Computed values

crystal, case, functional, remark, result
cobalt at the coincidence-lattice interface between Ru(0001) and the O-terminated (0001) face of α-quartz SiO₂, "one solute atom per 0.82 nm², matched at 13:4 surface cells, rotated by 13.9°, SiO2 strained by -0.9% and -0.9%", RPBE, "the same calculation in r2SCAN missed its lab check; an idealized interface, with no sites tried inside the SiO2; the fracture surfaces are metastable; the bare oxygen-rich face may have a lower form", "change in ideal work of separation per segregant atom, Rice-Wang thermodynamic model, segregant on the Ru fracture surface (negative if embrittling) 0.17 eV"
Sb substituting for Si at the (211) twin boundary in C11b WSi2, one solute atom per 0.85 nm², RPBE, not checked against measurements, "change in ideal work of separation per segregant atom, Rice-Wang thermodynamic model, segregant at its most favourable site on either fracture surface (negative if embrittling) -2.01 eV"
tungsten at the coincidence-lattice interface of ruthenium (0001) with the nitrogen-terminated (111) face of TiN, "one solute atom per 1.01 nm², matched at 16:13 surface cells, rotated by 13.9°, TiN strained by 0.3% and 0.3%", DFT-r2SCAN, "this method missed its lab check; an idealized interface, with no sites tried inside the TiN", "change in Griffith work of interfacial separation per solute atom (Rice-Wang, negative if embrittling), solute on the TiN fracture surface 0.65 eV; ΔW_sep (solute on the TiN fracture surface) 0.10 J/m²"
manganese impurity at the CSL Σ9 (114)[11̄0] symmetric tilt boundary in fcc iridium, one solute atom per 1.25 nm², DFT-r2SCAN, only its sign was checked against measurements; the parted cell's thin grains changed as it relaxed, "change in ideal work of separation per segregant atom, Rice-Wang thermodynamic model, segregant at its most favourable site on either fracture surface (negative if embrittling) -0.30 eV; change in work of separation per unit area (solute at its most stable site on either fracture surface) -0.04 J/m²"
Si segregant at the Ti-terminated Ir(111)/TiN(111) coincidence interface, "one solute atom per 1.02 nm², matched at 16:13 surface cells, rotated by 13.9°, TiN strained by 0.8% and 0.8%", DFT-PBEsol, "the same calculation in r2SCAN missed its lab check; an idealized interface, with no sites tried inside the TiN; the conductor would break within itself first", "change in Griffith work of interfacial separation per solute atom (Rice-Wang, negative if embrittling), solute on the TiN fracture surface 0.16 eV"
Cl segregated to the coincidence interface between Mo(001) and TiN(001), "one solute atom per 0.79 nm², matched at 8:9 surface cells, rotated by 45°, TiN strained by -0.7% and -0.7%", DFT-r2SCAN, "this method missed its lab check; an idealized interface, with no sites tried inside the TiN", "change in ideal work of separation per segregant atom, Rice-Wang thermodynamic model, segregant on the Mo fracture surface (negative if embrittling) -3.47 eV; segregation-induced change in ideal work of fracture per unit area, solute ending up on the Mo fracture surface -0.70 J/m²"
As substituting for Si at the coincidence interface of B20 CoSi(001) with Ta-terminated WC-type TaN(0001), "one solute atom per 1.54 nm², matched at 8:21 surface cells, rotated by 0°, TaN strained by -0.5% and -1.5%", DFT-r2SCAN, "this method missed its lab check; an idealized interface, with no sites tried inside the TaN; the host has moments that may be an artifact; the interface was relaxed in a higher electronic state; the conductor would break within itself first", "change in Griffith work of interfacial separation per solute atom (Rice-Wang, negative if embrittling), solute on the TaN fracture surface -1.26 eV; ΔW_sep (solute on the TaN fracture surface) -0.13 J/m²"
P atom occupying one Al site at a Σ11 (113)/[11̄0] symmetric tilt grain boundary in Cu3Au-type Al₃Sc, one solute atom per 1.11 nm², DFT-r2SCAN, not checked against measurements, "change in ideal work of separation per segregant atom, Rice-Wang thermodynamic model, segregant at its most favourable site on either fracture surface (negative if embrittling) -0.99 eV; change in work of separation per unit area (solute at its most stable site on either fracture surface) -0.14 J/m²; solute segregation energy to the free surface of Al₃Sc, substitutional bulk reference, most favourable site on either fracture surface (negative favours segregation) -1.68 eV"
Si solute at the Σ9(114)[11̄0] STGB in bcc Mo, one solute atom per 0.84 nm², DFT-PBEsol, only its sign in r2SCAN was checked against measurements, "effect of solute on work of separation, per solute atom, Rice-Wang (positive = cohesion-enhancing, negative = embrittling), without solute rearrangement to other surface sites -0.41 eV"
O impurity at the Sigma 11 (113) symmetric tilt boundary about [11̄0] in fcc Cu, one solute atom per 0.85 nm², RPBE, only its sign in r2SCAN was checked against measurements, "change in ideal work of separation per segregant atom, Rice-Wang thermodynamic model, segregant at its most favourable site on either fracture surface (negative if embrittling) -1.21 eV"
Sb substituting for Si at the coincidence interface of tetragonal MoSi2(110) with β-Si3N4(0001), "one solute atom per 0.53 nm², matched at 3:1 surface cells, rotated by 29.9°, Si3N4 strained by 3.1% and 2.8%", DFT-PBEsol, "the same calculation in r2SCAN missed its lab check; an idealized interface, with no sites tried inside the Si3N4; the fracture surfaces are metastable", "change in Griffith work of interfacial separation per solute atom (Rice-Wang, negative if embrittling), solute on the MoSi₂ fracture surface -0.70 eV"
sulfur at the (101̄2)[12̄10] symmetric tilt grain boundary in hcp ruthenium, one solute atom per 0.69 nm², DFT-r2SCAN, only its sign was checked against measurements, "change in ideal work of separation per segregant atom, Rice-Wang thermodynamic model, segregant at its most favourable site on either fracture surface (negative if embrittling) -3.34 eV; change in work of separation per unit area (solute at its most stable site on either fracture surface) -0.78 J/m²"
S at the coincidence interface of Cu(111) with Ta-terminated WC-type TaN(0001), "one solute atom per 0.66 nm², matched at 4:3 surface cells, rotated by 30°, TaN strained by -0.6% and -0.6%", RPBE, "the same calculation in r2SCAN missed its lab check; an idealized interface, with no sites tried inside the TaN; the conductor would break within itself first", "change in Griffith work of interfacial separation per solute atom (Rice-Wang, negative if embrittling), solute on the TaN fracture surface -3.45 eV"
In segregant at the N-terminated Cu(111)/TiN(111) coincidence interface, "one solute atom per 0.66 nm², matched at 4:3 surface cells, rotated by 30°, TiN strained by -2.4% and -2.4%", DFT-PBEsol, "the same calculation in r2SCAN missed its lab check; an idealized interface, with no sites tried inside the TiN", "change in Griffith work of interfacial separation per solute atom (Rice-Wang, negative if embrittling), solute on the TiN fracture surface -1.83 eV"
substitution of Si by Al at the coincidence interface formed by the Si-terminated (111) surface of CoSi₂ and the (0001) surface of β-Si₃N₄, "one solute atom per 0.49 nm², matched at 4:1 surface cells, rotated by 0°, Si3N4 strained by -1.2% and -1.2%", DFT-r2SCAN, "this method missed its lab check; an idealized interface, with no sites tried inside the Si3N4; the fracture surfaces are metastable; includes a transfer of charge that parted faces wouldn't have", "change in Griffith work of interfacial separation per solute atom (Rice-Wang, negative if embrittling), solute on the Si₃N₄ fracture surface 1.41 eV; ΔW_sep (solute on the Si₃N₄ fracture surface) 0.46 J/m²"
Al at the coincidence interface of Cu(111) with β-Si3N4(0001), "one solute atom per 0.50 nm², matched at 9:1 surface cells, rotated by 0°, Si3N4 strained by -0.3% and -0.3%", DFT-r2SCAN, "this method missed its lab check; an idealized interface, with no sites tried inside the Si3N4; may not be fully relaxed; the conductor would break within itself first; the fracture surfaces are metastable", "change in ideal work of separation per segregant atom, Rice-Wang thermodynamic model, segregant on the Cu fracture surface (negative if embrittling) 0.20 eV; segregation-induced change in ideal work of fracture per unit area, solute ending up on the Cu fracture surface 0.06 J/m²"
interstitial N at the (211) twin boundary in C11b MoSi₂, one solute atom per 0.85 nm², RPBE, not checked against measurements, "change in ideal work of separation per segregant atom, Rice-Wang thermodynamic model, segregant at its most favourable site on either fracture surface (negative if embrittling) -1.73 eV"
molybdenum impurity at the CSL Σ5 (310)[001] symmetric tilt boundary in fcc rhodium, one solute atom per 0.91 nm², DFT-r2SCAN, only its sign was checked against measurements, "change in ideal work of separation per segregant atom, Rice-Wang thermodynamic model, segregant at its most favourable site on either fracture surface (negative if embrittling) -0.11 eV; change in work of separation per unit area (solute at its most stable site on either fracture surface) -0.02 J/m²"
O at the Σ3 (111)[1-10] symmetric tilt grain boundary in bcc W, one solute atom per 0.70 nm², DFT-r2SCAN, only its sign was checked against measurements, "change in ideal work of separation per segregant atom, Rice-Wang thermodynamic model, segregant at its most favourable site on either fracture surface (negative if embrittling) -1.09 eV; change in work of separation per unit area (solute at its most stable site on either fracture surface) -0.25 J/m²"
Cl_Si substitutional defect at the Σ5 (210)[001] symmetric tilt GB in NiSi₂ (fluorite), one solute atom per 1.30 nm², DFT-PBEsol, not checked against measurements; the cut leaves faces that lie above the crystal's plain ones, "effect of solute on work of separation, per solute atom, Rice-Wang (positive = cohesion-enhancing, negative = embrittling), without solute rearrangement to other surface sites -1.63 eV"
Cl_Si at the CoSi₂(111)/Ru(0001) coincidence interface (Si-terminated CoSi₂), "one solute atom per 0.86 nm², matched at 7:13 surface cells, rotated by 5.2°, Ru strained by 2% and 2%", DFT-r2SCAN, "this method missed its lab check; an idealized interface, with no sites tried inside the Ru; the conductor would break within itself first", "change in ideal work of separation per segregant atom, Rice-Wang thermodynamic model, segregant on the Ru fracture surface (negative if embrittling) -3.43 eV; segregation-induced change in ideal work of fracture per unit area, solute ending up on the Ru fracture surface -0.64 J/m²"
As in place of Si at the CoSi(001) (B20) / TiN(111) (Ti-terminated) coincidence interface, "one solute atom per 1.15 nm², matched at 6:15 surface cells, rotated by 0°, TiN strained by 1.5% and -2.4%", RPBE, "the same calculation in r2SCAN missed its lab check; an idealized interface, with no sites tried inside the TiN; the interface was relaxed in a higher electronic state; the conductor would break within itself first", "change in Griffith work of interfacial separation per solute atom (Rice-Wang, negative if embrittling), solute on the TiN fracture surface -0.56 eV"
interstitial C at the coincidence interface of B20 CoSi(001) with two sheets of graphene, "one solute atom per 0.77 nm², matched at 4:15 surface cells, rotated by 15°, graphene strained by 0.8% and -3%", r2SCAN+rVV10, "the same calculation in r2SCAN missed its lab check; an idealized interface, with no sites tried inside the graphene; may not be fully relaxed; the host has moments that may be an artifact; the interface was relaxed in a higher electronic state", "change in Griffith work of interfacial separation per solute atom (Rice-Wang, negative if embrittling), solute on the CoSi fracture surface -0.09 eV; ΔW_sep (solute on the CoSi fracture surface) -0.02 J/m²"
N at the coincidence interface of Rh(111) with Ta-terminated WC-type TaN(0001), "one solute atom per 1.00 nm², matched at 16:13 surface cells, rotated by 13.9°, TaN strained by 1.5% and 1.5%", DFT-r2SCAN, "this method missed its lab check; an idealized interface, with no sites tried inside the TaN; the host has moments that may be an artifact; the conductor would break within itself first", "change in ideal work of separation per segregant atom, Rice-Wang thermodynamic model, segregant on the Rh fracture surface (negative if embrittling) 0.10 eV; segregation-induced change in ideal work of fracture per unit area, solute ending up on the Rh fracture surface 0.02 J/m²"
H at the Σ11 (113)[1-10] symmetric tilt grain boundary in fcc Al, one solute atom per 0.93 nm², DFT-PBEsol, only its sign in r2SCAN was checked against measurements, "change in ideal work of separation per segregant atom, Rice-Wang thermodynamic model, segregant at its most favourable site on either fracture surface (negative if embrittling) -0.50 eV"
P on a Cu site at the Σ5 (310)[001] symmetric tilt grain boundary of θ-phase CuAl₂, one solute atom per 0.91 nm², DFT-r2SCAN, not checked against measurements, "effect of solute on work of separation, per solute atom, Rice-Wang (positive = cohesion-enhancing, negative = embrittling), without solute rearrangement to other surface sites -0.76 eV; solute-induced change in work of separation, without solute migration to a more stable surface site -0.13 J/m²; ΔE_seg,surf vs substitutional site in bulk CuAl₂, as-cleaved solute position, negative if bound -1.22 eV"
C1 (CaF2-type) CoSi₂ with Sb substituted on Si sites at the Σ11 (113)[11̄0] symmetric tilt grain boundary, one solute atom per 0.94 nm², DFT-PBEsol, not checked against measurements; the fracture surfaces are metastable, "change in ideal work of separation per segregant atom, Rice-Wang thermodynamic model, segregant at its most favourable site on either fracture surface (negative if embrittling) -2.02 eV"
interstitial H at the coincidence interface of Al3Sc(111) with Ru(0001), "one solute atom per 0.87 nm², matched at 3:13 surface cells, rotated by 16.1°, Ru strained by 2.7% and 2.7%", DFT-PBEsol, "the same calculation in r2SCAN missed its lab check; an idealized interface, with no sites tried inside the Ru; the conductor would break within itself first", "change in ideal work of separation per segregant atom, Rice-Wang thermodynamic model, segregant on the Ru fracture surface (negative if embrittling) -0.72 eV"
interstitial O at the Σ5 (310)[001] symmetric tilt grain boundary in CsCl-type IrAl, one solute atom per 0.85 nm², RPBE, not checked against measurements, "effect of solute on work of separation, per solute atom, Rice-Wang (positive = cohesion-enhancing, negative = embrittling), without solute rearrangement to other surface sites -0.22 eV"
substitutional Mn on the Ti site at the coherent C54 TiSi₂(001)/O-terminated α-quartz SiO₂(0001) interface, "one solute atom per 0.59 nm², matched at 1:1 surface cells, rotated by 0.1°, SiO2 strained by -2.9% and -3.4%, with a the shortest axis and c the longest", RPBE, "the same calculation in r2SCAN missed its lab check; an idealized interface, with no sites tried inside the SiO2; the fracture surfaces are metastable; the conductor would break within itself first; the bare oxygen-rich face may have a lower form", "change in Griffith work of interfacial separation per solute atom (Rice-Wang, negative if embrittling), solute on the TiSi₂ fracture surface -0.68 eV"
substitutional Si on the Ni sublattice at the Σ9 (221)/[11̄0] STGB in CsCl-type NiAl, one solute atom per 0.74 nm², RPBE, not checked against measurements; the cut leaves faces that lie above the crystal's plain ones, "change in ideal work of separation per segregant atom, Rice-Wang thermodynamic model, segregant at its most favourable site on either fracture surface (negative if embrittling) -0.96 eV"
indium at the coincidence-lattice interface of copper (111) with the oxygen-terminated (0001) face of α-quartz SiO₂, "one solute atom per 0.66 nm², matched at 4:1 surface cells, rotated by 0°, SiO2 strained by 2.8% and 2.8%", DFT-r2SCAN, "this method missed its lab check; an idealized interface, with no sites tried inside the SiO2; the conductor would break within itself first; the bare oxygen-rich face may have a lower form", "change in ideal work of separation per segregant atom, Rice-Wang thermodynamic model, segregant on the Cu fracture surface (negative if embrittling) -0.53 eV; segregation-induced change in ideal work of fracture per unit area, solute ending up on the Cu fracture surface -0.13 J/m²"